Computed values

ordered ZnSe₀.₈S₀.₂ [R3m, rhombohedral] by optB86b-vdW -> net magnetization 0.00 Bohr magnetons per atom
Ac4Ir2Cl [R-3m] by r2SCAN+D4 -> net magnetization 0.00 Bohr magnetons per atom
BaSO₄ (barium sulfate) [Pnma, orthorhombic] by r2SCAN+rVV10 -> net magnetization 0.00 Bohr magnetons per atom
Cr₃AlCa₆Si₆O₂₄ [C2/c, monoclinic] by r2SCAN+U -> net magnetization 0.07 Bohr magnetons per atom
RbAg2PO4 [I-42m] by r2SCAN -> net magnetization 0.00 Bohr magnetons per atom
Mn2CrSbO6 [P21/c] by r2SCAN -> net magnetization 0.00 Bohr magnetons per atom
Be₂CdSe₃ [Cmc2₁, orthorhombic] by r2SCAN+rVV10 -> net magnetization 0.00 Bohr magnetons per atom
AgMgGaTe3 [Cc] by r2SCAN+rVV10 -> net magnetization 0.00 Bohr magnetons per atom